{"formula": "ZnMe2 adsorbed on hydroxylated wurtzite ZnO(0001), with 5.6 bridging OH per nm²", "case": "adsorbed without dissociation, 0.92/nm²", "xc": "HSE06-D3//r2SCAN+rVV10", "remark": "not checked against measurements; the slab has an unscreened polarization field; at best metastable, as a reacted form is lower in r2SCAN+rVV10; a bond of the surface opens", "E_slab+ads − E_slab − E_ads,free [eV]": -1.06}